At the DD-RSH-CAM level, Ag replacing Al (Ag_Al) in wurtzite AlN shows a closest silver–nitrogen distance, charge state -1 of 2.15 angstrom, a distance of the Ag atom from the lattice site, charge -1 of 0.01 angstrom, a closest silver–nitrogen distance, charge state -2 of 2.24 angstrom and a distance of the Ag atom from the lattice site, charge -2 of 0.11 angstrom.